## ordered In₀.₅Ga₀.₅AsO₄ (P1̄)
LDA results
electron effective mass: 0.22 m_e

## LiInSnTe₃Se (P1)
WC results
remark: doubtful
electron effective mass: 0.12 m_e